Calculated properties

When the Ag (111)/baddeleyite-type ZrO2 (−111) interface is calculated with r2SCAN+rVV10 (remark: this method failed a lab check: a work of adhesion's change between two substrates), the work of separation (WoS) is 0.72 J/m², the metal–substrate work of adhesion Wa (not exceeding 2σ_metal) is 0.72 J/m² and the contact angle (CA) is 115 degrees. In experiments on Ag on ZrO2, the work of adhesion is 0.43 J/m² (liquid metal).
When R-3m HgIn (11-20)/I41/amd YPO4 (100) is calculated with r2SCAN+rVV10 (remark: this method failed a lab check: work of separation), the work of interfacial separation is 0.50 J/m².
We ran r2SCAN+rVV10 on the Ni (111)/ZnGa2O4 (001) interface (remark: this method failed a lab check: a work of adhesion's change between two substrates) and found that its work of separation (WoS) is 1.50 J/m², its metal–substrate work of adhesion Wa (not exceeding 2σ_metal) is 1.50 J/m² and its contact angle (CA) is 113 degrees.
We ran r2SCAN+rVV10 on P-3m1 PtSe2 (0001)/P42/mnm TiO2 (110) (remark: this method failed a lab check: work of separation) and found that its work of interfacial separation is 0.32 J/m².
We ran r2SCAN+rVV10 on the CuZn (110)/C-terminated WC (0001) interface and found that its work of separation (WoS) is 4.09 J/m², its metal–substrate work of adhesion Wa (not exceeding 2σ_metal) is 3.23 J/m², its contact angle (CA) is 0 degrees and its interface spacing is 1.51 Å.
When Fm-3m YB12(110) on Fd-3m La2Hf2O7(110) is calculated with r2SCAN+rVV10 (remark: this method failed a lab check: work of separation), the work of interfacial separation is 1.36 J/m².
We ran r2SCAN+rVV10 on P63/mmc TiSe(10-10) on P21/c CaTiSiO5(100) (remark: this method failed a lab check: work of separation) and found that its work of interfacial separation is 0.65 J/m².
We ran r2SCAN+rVV10 on Pm-3m Fe4N(110) on P21/c Pt5Se4(001) and found that its work of interfacial separation is 2.56 J/m², its shortest nearest-neighbor distance across the interface is 2.47 Å and its work function of Fe4N minus that of Pt5Se4 is -1.32 eV.
We ran r2SCAN+rVV10 on P63/mcm Ta5N6(0001) on R-3 CaPtF6(01-12) (remark: this method failed a lab check: work of separation) and found that its work of interfacial separation is 4.47 J/m².
When the Al (111)/LaGaO3 (120) interface is calculated with r2SCAN+rVV10 (remark: this method failed its lab check), the work of separation (WoS) is 1.17 J/m², the metal–substrate work of adhesion Wa (not exceeding 2σ_metal) is 1.17 J/m² and the contact angle (CA) is 82 degrees.
When the W (110)/YOF (0001) interface is calculated with r2SCAN+rVV10 (remark: this method failed a lab check: a work of adhesion's change between two substrates), the work of separation (WoS) is 0.61 J/m², the metal–substrate work of adhesion Wa (not exceeding 2σ_metal) is 0.61 J/m² and the contact angle (CA) is 148 degrees.
When Pm-3m ThTe(110) on P63/mmc TlInS2(10-12) is calculated with r2SCAN+rVV10 (remark: this method failed a lab check: work of separation), the work of interfacial separation is 1.45 J/m².
We ran r2SCAN+rVV10 on P4/mmm CoPt (101)/Fd-3m LuIr2 (111) and found that its work of interfacial separation is 4.19 J/m², its shortest nearest-neighbor distance across the interface is 2.68 Å and its work function of CoPt minus that of LuIr2 is 1.14 eV.
When Fd-3m Pd13Te3(100) on P6/mmm TaB2(10-12) is calculated with r2SCAN+rVV10, the work of interfacial separation is 4.28 J/m², the shortest nearest-neighbor distance across the interface is 2.17 Å and the work function of Pd13Te3 minus that of TaB2 is 0.68 eV.
When Ni(001) on Li2O(111) (antifluorite structure) is calculated with r2SCAN+rVV10 (remark: this method failed a lab check: a work of adhesion's change between two substrates), the work of separation (WoS) is 0.87 J/m², the metal–substrate work of adhesion Wa (not exceeding 2σ_metal) is 0.87 J/m² and the contact angle (CA) is 134 degrees.
When P63mc MgTe (10-10)/P2/c LuTaO4 (010) is calculated with r2SCAN+rVV10, the work of interfacial separation is 0.52 J/m², the shortest nearest-neighbor distance across the interface is 2.04 Å and the interface dipole potential step ΔV is 0.83 eV.